## SiCl3I adsorbed on the Si/Ti termination of Ti5Si3(0001)
rev-vdW-DF2 results
remark: the program warned about an electronic state
smallest bond length between Cl of the adsorbate and Ti of the surface: 2.40 Å
smallest bond length between Si of the adsorbate and Ti of the surface: 2.74 Å
smallest bond length between I of the adsorbate and Ti of the surface: 2.89 Å
longest intra-adsorbate Cl-Si bond length: 2.40 Å
internal Si-I bond length of the adsorbate: 2.62 Å